Calculated properties

Calculations on CaAgSb$_2$ (P4/nmm, #129) with r2SCAN+rVV10 yield an orbital-resolved DOS at E$_F$ for Ca 3d (eV⁻¹ per Ca atom) of 0.34, an orbital-resolved DOS at E$_F$ for Ag 4d (eV⁻¹ per Ag atom) of 0.12, an orbital-resolved DOS at E$_F$ for Sb 5s (eV⁻¹ per Sb atom) of 0.027 and an orbital-resolved DOS at E$_F$ for Sb 5p (eV⁻¹ per Sb atom) of 0.71.
Calculations on Ta$_{15}$W (Pm-3m, #221) with DFT-r2SCAN yield an orbital-resolved DOS at E$_F$ for Ta 5d (eV⁻¹ per Ta atom) of 1.03 and an orbital-resolved DOS at E$_F$ for W 5d (eV⁻¹ per W atom) of 0.73.
Calculations on NiRh$_2$Zn$_4$ (I4/mmm, #139) with DFT-r2SCAN yield an orbital-resolved DOS at E$_F$ for Ni 3d (eV⁻¹ per Ni atom) of 0.17, an orbital-resolved DOS at E$_F$ for Rh 4d (eV⁻¹ per Rh atom) of 0.22 and an orbital-resolved DOS at E$_F$ for Zn 3d (eV⁻¹ per Zn atom) of 0.008.
Calculations on SrCoSn$_2$ (Cmcm, #63) with DFT-r2SCAN yield an orbital-resolved DOS at E$_F$ for Sr 4d (eV⁻¹ per Sr atom) of 0.28, an orbital-resolved DOS at E$_F$ for Co 3d (eV⁻¹ per Co atom) of 0.62, an orbital-resolved DOS at E$_F$ for Sn 5s (eV⁻¹ per Sn atom) of 0.021 and an orbital-resolved DOS at E$_F$ for Sn 5p (eV⁻¹ per Sn atom) of 0.30.
With DFT-r2SCAN, we obtain for Na3CoMn3S8 (R-3m) an orbital-resolved DOS at E$_F$ for Co 3d (eV⁻¹ per Co atom) of 0.20, an orbital-resolved DOS at E$_F$ for Mn 3d (eV⁻¹ per Mn atom) of 0.60 and an orbital-resolved DOS at E$_F$ for S 3p (eV⁻¹ per S atom) of 0.32.
With DFT-r2SCAN, we obtain for Ba$_2$Sr$_2$Pd$_3$ (C2/m, #12) an orbital-resolved DOS at E$_F$ for Ba 5d (eV⁻¹ per Ba atom) of 0.38, an orbital-resolved DOS at E$_F$ for Sr 4d (eV⁻¹ per Sr atom) of 0.35 and an orbital-resolved DOS at E$_F$ for Pd 4d (eV⁻¹ per Pd atom) of 0.052.
With DFT-r2SCAN, we obtain for Gd2Ir2Be (Immm) an orbital-resolved DOS at E$_F$ for Gd 5d (eV⁻¹ per Gd atom) of 0.46, an orbital-resolved DOS at E$_F$ for Gd 4f (eV⁻¹ per Gd atom) of 0.026 and an orbital-resolved DOS at E$_F$ for Ir 5d (eV⁻¹ per Ir atom) of 0.26.
Calculations on Ag$_9$ZnIn$_2$ (P4/mmm, #123) with DFT-r2SCAN yield an orbital-resolved DOS at E$_F$ for Ag 4d (eV⁻¹ per Ag atom) of 0.037, an orbital-resolved DOS at E$_F$ for Zn 3d (eV⁻¹ per Zn atom) of 0.004, an orbital-resolved DOS at E$_F$ for In 5s (eV⁻¹ per In atom) of 0.091 and an orbital-resolved DOS at E$_F$ for In 5p (eV⁻¹ per In atom) of 0.52.